First-principles data

r2SCAN+rVV10 predicts that trivanadium heptoxide (space group No. 15) has a volume of 9.9 A^3/atom.
r²SCAN predicts that RbZr4O2N3 (space group No. 164) has a volume of 13.3 A^3/atom.
r2SCANh gives CaRuAl2 (space group No. 63) a volume of 19.9 A^3/atom.
r²SCAN gives Li6InN3 (space group No. 176) a volume of 11.4 A^3/atom.